DFT results

formula; symmetry; theory; result
BaCdB2O5; C2; r2SCAN meta-GGA; "nearest-neighbour bond length d(B–O) 1.36 Å; nearest-neighbour bond length d(Cd–O) 2.16 Å; nearest-neighbour bond length d(Ba–O) 2.71 Å"
FeCu4Au5; P4/mmm, #123; r2SCAN meta-GGA; "nearest-neighbour bond length d(Cu–Au) 2.70 Å; nearest-neighbour bond length d(Fe–Au) 2.75 Å"
CrMn3; P-4m2, #115; r2SCAN meta-GGA; "shortest Mn–Mn distance 2.39 Å; nearest-neighbour bond length d(Cr–Mn) 2.63 Å"
Ti2AlSb3; P-4m2, #115; r2SCAN meta-GGA; "nearest-neighbour bond length d(Al–Sb) 2.70 Å; nearest-neighbour bond length d(Ti–Sb) 2.89 Å"